Simulation summary

HSE06 on r²SCAN geometries predicts that an O atom (bonded to 2 In and 2 Zn; to 2 In and 1 Zn without the defect; 3.14 Å from the defect) at an O vacancy holding one H (charge +1; as H on metal; the missing O was bonded to 1 In, 1 Ga and 1 Zn; nearest metals In at 1.9 Å, Ga at 2.3 Å, Zn at 2.4 Å, In at 2.8 Å and In at 3.4 Å) in InGaZnO4 in the amorphous phase (remark: such values missed their lab check; a learned potential made the glass) has a quadrupole coupling C_Q of ¹⁷O of 2.23 MHz.